DFT results

Y₃Sc₂AlN₆ (Cmmm) / r²SCAN / lowest optical-branch frequency at the BZ center (negative for an imaginary mode): -305.5 cm-1
TaAlSeCl₄ (C2) / DD-r2SCANH / computed direct gap Eg,dir: 2.058 eV
VTaGe₄ (C2/m), at p = 10 GPa / HSE / lowest optical-branch frequency at the BZ center (negative for an imaginary mode): 148.9 cm-1
Bi₃O₄Br (P4/mmm) / LDA / orientationally averaged effective hole mass (harmonic average): 2.890 m_0